DFT results

Within hybrid DFT (HSE06), Ge on B's site in zinc-blende BP (F-43m) (remark: this charge state isn't settled) is found to have a nearest-neighbor Ge-P distance (charge state 0) of 2.20 angstrom and a displacement of Ge from the lattice site in charge state 0 of 0.01 angstrom.

Within DFT (r2SCAN), a Ge dopant on a Ga site (Ge_Ga) in zinc-blende gallium(III) phosphide (F-43m) (remark: this charge state isn't settled) is found to have a nearest-neighbor Ge-P distance (charge state 0) of 2.40 angstrom and a displacement of Ge from the lattice site in charge state 0 of 0.09 angstrom.